Calculations on an O vacancy with 2 Al substituting for 2 neighboring Hf near the a-HfO2/a-SiO2 interface (at a depth of 1.2 Å in amorphous HfO2 from interface 1) with r2SCAN (remark: one site in one model; a nearby site is lower; a lower state of another sort isn't counted; a lower structure may be missing; includes a wider rearrangement of the stack; not checked against measurements) yield a passivation reaction energy (negative if exothermic) exchanging atoms with fcc Al and hcp Hf (Fermi level at mid-gap of amorphous HfO2) of 1.66 eV.